Task: estimate the HSE06 + spin-orbit coupling result for stannite Cu2ZnGeS4 [I-42m].
Answer: undoped Seebeck coefficient (a, 900 K) -468 μV/K and undoped Seebeck coefficient (c, 900 K) -398 μV/K

Q: What does HSE06 + spin-orbit coupling give for BiAs3S6 [P21/m]?
A: The undoped Seebeck coefficient (600 K) is -441 μV/K and the undoped Seebeck coefficient (900 K) is -311 μV/K.